crystal	symmetry	system	functional	remark	result
CoSi2	Fm-3m	one He atom captured by the Si monovacancy, He next to 7 Si and 6 Co	r2SCAN meta-GGA	rough, from a coarse k-mesh	relaxation volume -0.6 Å^3
NiSi2	Fm-3m	solute Mo atoms, rich limits set by the pure elements or spontaneous vacancies, ignoring other compounds	optB86b-vdW on r2SCAN geometries	the same calculation in r2SCAN missed its lab check; this route is in doubt	Q (V_Ni mechanism, equilibrium, Ni-rich, from the most stable site) 6.31 eV; activation energy for Ni-vacancy-mediated diffusion at equilibrium under Si-rich conditions, referenced to the most stable site 4.35 eV
free-standing (001) slab of tetragonal (P42/nmc) HfO2 with 6 cation layers	-	indexed on a 3.6 × 3.6 × 5.2 Å cell, with 1 NH3 taken up on each face per 25 Å² cell	one-shot HSE06 on r2SCAN+rVV10 orbitals and geometries	not checked against measurements; the lowest empty level may be a vacuum state; the film left that phase as it relaxed, and what it became depends on the search; sensitive to the arrangement of H; the k-mesh can miss a band edge	depth of the conduction band minimum below the vacuum level, averaged over both faces 0.56 eV
Ru(0001) with 0.25 ML of O in hcp hollows, (2×2)	-	band of the antisymmetric deformation of CH3 bonded to Ru (mixed with the antisymmetric deformation of CH3 bonded to In; 2 modes per cell) at the reacting site after the step InMe3 → InMe2* + Me*, 1.0 nm² cell	r2SCAN+rVV10	such values missed their lab check in r2SCAN+rVV10; the product may have lower forms	intensity-weighted centroid of the harmonic frequencies 1426 cm^-1; harmonic frequency with H replaced by D 1034 cm^-1